Compound, System, Functional, Remark, Result
"magnesium- and tantalum-codoped wurtzite AlN, with 25% and 12.5% of cation sites occupied, respectively", "(0001) film at +1% biaxial strain, one quasi-random Al30Mg12Ta6N48 cell, lowest unconstrained path found for polarization reversal in 48 formula units", PBEsol, not checked against measurements, switching barrier 58.1 meV per formula unit
gas-phase reaction SnBr → Sn + Br, -, PBE0-D3(BJ), spin-orbit coupling is treated only roughly, Sn-Br distance to the leaving ligand in the reactant 2.514 Å; total Wiberg-Mayer bond order to the leaving ligand 1.10; relaxed force constant of the bond that breaks 167 N/m; Bader charge on the leaving ligand in the reactant -0.56 e; electronic dissociation energy to unrelaxed fragments 347 kJ/mol